With TPSS, we obtain for rhombohedral ScCsSeTe (space group R3m, #160) (remark: doubtful: it includes the strain energy of another functional's geometry) a ΔH_f of -1.47 eV atom⁻¹.
With HSE06, we obtain for BaSc2AgZn (space group I4mm) a lowest zone-center optical phonon frequency (negative if imaginary) of 77.20 cm-1.
With r2SCAN, we obtain for trigonal ZnNiBaF6 (space group P312, #149) a cell volume per atom of 15.3 Å³/atom.
Calculations on monoclinic Al3CuLu2 (space group Cm, #8) with PBEsol (remark: without LO-TO splitting) yield an ω_max(Γ) of 369 cm-1.
With HSE06, we obtain for In2Ga5As6Sb (space group R3m) a calculated minimum direct band gap of 0.270 eV.
With PBEsol, we obtain for monoclinic Y4SeS3Te2 (space group C2, #5) an average high-frequency dielectric constant of 7.462 and a long-wavelength index of refraction (isotropic average) of 2.732.
With r²SCAN+D3(BJ), we obtain for orthorhombic La4Te3SeCl4 (space group Fmm2, #42) an average distance from Te to its 4 nearest neighbors of 3.198 Å.
With rVV10, we obtain for monoclinic GeTe2 (space group P21/c, #14) (on the lattice of SiTe2) a lowest zone-center optical phonon frequency (negative if imaginary) of 22.73 cm-1.
With PET-MAD-S 1.6 (machine-learned potential), we obtain for rhombohedral ThLiNS (space group R-3m, #166) an elastic stiffness coefficient c44 of 56.89 GPa, a ν_VRH of 0.253, a longitudinal wave speed c_L in a polycrystal of 4.791 km/s, a transverse wave speed c_T in a polycrystalline solid of 2.754 km/s and a θ_D from elastic constants of 348.8 K.
With PET-OMat-S (machine-learned potential), we obtain for MnFePt2Ni8 (space group C2/m) a modulus of rigidity (Hill average) of 90.88 GPa, a Hill-averaged Young's modulus of 224.0 GPa, a max. Γ phonon freq. (computed cell) of 273.7 cm-1, an alloy formation enthalpy from the Cmmm parent compounds MnPtNi4 and FePtNi4 of 0.199 meV atom⁻¹, a ν_VRH of 0.232 and a longitudinal wave speed c_L in a polycrystal of 4.812 km/s.
Calculations on Nb5Cu (space group Cmmm) with LDA yield a cell volume per atom of 16.2 Å³/atom.
With OFR2, we obtain for trigonal Sn2Ir2Mg (space group P-3m1, #164) (-1.5% biaxial strain in the (11-20) plane) a cell volume per atom of 18.3 Å³/atom.